## EuNiSnGe2 (space group I4mm)
GGA-PBEsol results
average DOS within approximately ±0.2 eV of the Fermi level: 0.695 states/eV per atom
spin polarization near E_F: 51.33 %
highest spin moment of any atom: 6.524 μ_B

## Al3Ni4 (space group I4/mmm)
DFT-LDA results
average DOS within approximately ±0.2 eV of the Fermi level: 0.604 states/eV per atom

## D019 V3Sn (space group P63/mmc)
SG4 results
average DOS within approximately ±0.2 eV of the Fermi level: 1.342 states/eV per atom

## TaIr2 (space group Cmmm), [100] axis strained uniaxially by -1.5%
r²SCAN results
average DOS within approximately ±0.2 eV of the Fermi level: 0.444 states/eV per atom
ΔE vs. the undeformed cell: 3.847 meV atom⁻¹
axial stress under uniaxial loading (tensile positive): -5.102 GPa

## Ca3PdGa3Sn2 (space group P-62m)
AM05 results
remark: doubtful
average DOS within approximately ±0.2 eV of the Fermi level: 0.343 states/eV per atom

## Ag5Li3 (space group P4/mmm), +1% biaxial strain parallel to (110)
r²SCAN results
average DOS within approximately ±0.2 eV of the Fermi level: 0.323 states/eV per atom
ΔE vs. the undeformed cell: 0.234 meV atom⁻¹
average in-plane stress (tensile positive): 0.367 GPa

## AgSnBi2Te4 (space group P2/m), under 4 GPa
r²SCAN-L results
average DOS within approximately ±0.2 eV of the Fermi level: 0.601 states/eV per atom

## Y4AlP5 (space group I4/m)
r²SCAN results
average DOS within approximately ±0.2 eV of the Fermi level: 0.055 states/eV per atom

## Rb2UBr6 (space group Fm-3m), +3% biaxial strain parallel to (001)
GGA-PBEsol results
remark: doubtful
average DOS within approximately ±0.2 eV of the Fermi level: 1.101 states/eV per atom
spin polarization near E_F: 100 %

## NiAl (space group R-3m)
HSE03 results
average DOS within approximately ±0.2 eV of the Fermi level: 0.270 states/eV per atom
average v_F: 9.114 10⁵ m/s

## BaMgSi (space group P63/mmc)
DFT-LDA results
average DOS within approximately ±0.2 eV of the Fermi level: 0.115 states/eV per atom

## MnAl (space group Pm-3m), +1.6% biaxial strain parallel to (001)
r²SCAN results
average DOS within approximately ±0.2 eV of the Fermi level: 0.517 states/eV per atom
average v_F: 5.524 10⁵ m/s
spin polarization near E_F: -40.96 %
highest spin moment of any atom: 3.368 μ_B
lab value: unstrained MnAl (τ, P4/mmm): ordered moment = 1.94 μB (for Mn)